Computed values

Q: What does RPBE//rev-vdW-DF2 give for adsorbed MoBr4 on Si-terminated Mo3Si(110) (remark: the same calculation in rev-vdW-DF2 missed its lab check on binding energies)?
A: The harmonic ΔG_ads at 200 °C, 10 Pa is -0.24 eV, the harmonic ΔG_ads at 300 °C, 10 Pa is 0.06 eV and the harmonic ΔG_ads at 400 °C, 10 Pa is 0.35 eV.

Q: What does ωB97X-D3(BJ) give for the metathesis reaction SiH3N(CH3)2 + AlCl3 → SiH2ClN(CH3)2 + AlHCl2 in the gas phase?
A: The Δ‡S at 298 K and 1 bar (singlet PES, referenced to separated reactants) is -176.2 J/(mol K) and the ΔZPE‡ (singlet, relative to separated reactants) is 7.4 kJ mol⁻¹.

Task: estimate the r²SCAN-D4//ωB97X-D3(BJ) result for the gas-phase dissociative ionization e⁻ + ZnCl(OAc) → ZnCl + OAc⁺ (rearranged) + 2 e⁻ (remark: not checked against measurements).
Answer: reaction threshold energy from thermochemistry at 0 K 12.03 eV

Q: What does ωB97X-D3(BJ) give for gaseous SiEt4 (name: tetraethylsilane)?
A: The ZPE is 7.207 eV.

Q: What does harmonic transition-state theory on r²SCAN+rVV10//rev-vdW-DF2 give for the reaction Cu(hfac)(vtms)* → Cu(hfac)* + vtms* on Al-terminated θ-CuAl2(001) precovered with 15.9 Al per nm² (1.83 nm² cell, hfac: hexafluoroacetylacetonate, vtms: vinyltrimethylsilane, SiC5H12) (remark: the same calculation in rev-vdW-DF2 missed its lab check on clean surfaces' barriers; the surface itself rearranges; only an estimate, as no saddle converged; may be too fast, as any rise to the separated fragments isn't counted; further bonds break past the saddle)?
A: The reactive sticking coefficient at 300 °C (log10) is 0.0.

Q: What does ωB97M-V//ωB97X-D3(BJ) give for an intermediate of the gas-phase ligand exchange YCl3 + BH3 → YHCl2 + BH2Cl (singlet, with both the old and the new bonds) (remark: not checked against measurements)?
A: The relative enthalpy at 298 K (vs. separated reactants) is -116.3 kJ mol⁻¹.

Task: estimate the HSE06-D3(BJ)//r²SCAN+rVV10 result for the reaction O-H* + MoCl5 → O-MoCl4* + HCl at a full inhibitor layer of pivalic acid (bound by tBuCOOH + OH* → C5H9O2* + H2O; 3.6 per nm²) on amorphous Al2O3 with 7.2 OH per nm² (1.11 nm² cell) (remark: not checked against measurements; from a constrained structure, not a true saddle; one patch of a glass that a learned potential made; the slab has a lower form).
Answer: transition-state energy referenced to the reactants at infinite separation 3.90 eV, energy barrier with respect to the adsorbed state 4.42 eV and ΔE_TS, inhibited minus uninhibited surface, each at its best site 5.34 eV

Task: estimate the optB88-vdW//rev-vdW-DF2 result for RuO4(ads) → RuO3(ads) + O(ads) on Ru(0001) at a Si precoverage of 11.8 nm⁻² (simulation cell of 1.02 nm² in the surface plane) (remark: the same calculation in rev-vdW-DF2 missed its lab check on clean surfaces' barriers; it may split as it lands; the layer has a lower arrangement that the search missed; the barrier may be too high, as the path starts above the reactants' lowest state; the saddle has no imaginary mode on a rigid slab; the surface itself rearranges; the layer rearranges into a lower form than its reference).
Answer: E_a from the adsorbed reactant 0.35 eV